First-principles data

According to rev-vdW-DF2, Pt(MeCp)(CH2)(CH3)2 adsorbed on Pt(111) has a nearest-neighbor distance from adsorbate Pt to surface Pt of 2.60 Å, a shortest interfacial C–Pt bond, adsorbate C to surface Pt of 2.03 Å, a maximum Pt-C bond length within the adsorbate of 2.32 Å and a r_max(C–C), adsorbate-internal bonds of 1.52 Å.